When InBiS2 (C2/m) is calculated with optB88-vdW, the density of states within about 0.4 eV of the Fermi level is 0.143 states/eV per atom.
When Ga2AsP (P-4m2) (2 + 2 superlattice) is calculated with PBEsol, the mean lattice thermal conductivity at 300 K is 31.78 W/(m K), the lattice thermal conductivity across the c axis at 300 K is 34.09 W/(m K), the lattice thermal conductivity along the c axis at 300 K is 27.17 W/(m K) and the mean lattice thermal conductivity at 300 K with a single isotope of each element is 32.55 W/(m K). Experiment gives GaP0.5As0.5 (alloy, F-43m) a thermal conductivity of 0.14 W/(cm K) (polycrystal, 273 K, Te-, Se- or Si-doped, n = 2-4e18 cm-3).
When TiWCoCu (Pmmm) (-1% uniaxial strain along [001]) is calculated with PBEsol, the volume is 13 Å³/atom.
We ran PBEsol on PbGe3O8 (R-3) (remark: doubtful) and found that its hole mass (harmonic mean over directions) is 2.151 m_e.
When Hf2V3NbN6 (P-6m2) is calculated with LDA (remark: doubtful: it includes the strain energy of another functional's geometry), the formation energy is -1.6 eV/atom.
When Ba3PtAu2As3 (R32) is calculated with HSE06, the density of states within about 0.4 eV of the Fermi level is 0.179 states/eV per atom, the shear modulus (Hill average) is 31.87 GPa, the Young's modulus (Hill average) is 81.31 GPa, the highest zone-centre vibration of the computed cell is 202.6 cm⁻¹, the energy of mixing from BaAuAs and BaPtAs in the P-6m2 structure is -9.017 meV/atom and the Poisson's ratio (Hill average) is 0.276.
We ran optB88-vdW on anatase hafnium dioxide (I41/amd) (at 6 GPa) and found that its lowest optical phonon at the zone centre (negative if imaginary) is 115.4 cm⁻¹.
We ran HSE06 on SrAg2In (F-43m) and found that its density of states within about 0.2 eV of the Fermi level is 0.549 states/eV per atom, its elastic constant C11 is 39.51 GPa, its elastic constant C12 is 40.88 GPa and its elastic constant C44 is -17.58 GPa.
We ran vdW-DF-cx on La6Cd3In (Pmm2) (on the lattice of La6Tl3In) (remark: doubtful) and found that its density of states within about 0.2 eV of the Fermi level is 1.329 states/eV per atom.
We ran MACE-MPA-0 (machine-learned potential) on Y3IrNi2 (P4/mmm) and found that its volume is 20 Å³/atom.
When Pd5Ge (C2/m) is calculated with LDA, the density of states within about 0.2 eV of the Fermi level is 0.625 states/eV per atom.
When Hf2ZrN4 (C2/m) is calculated with r²SCAN-L, the theoretical band gap is 1.1 eV.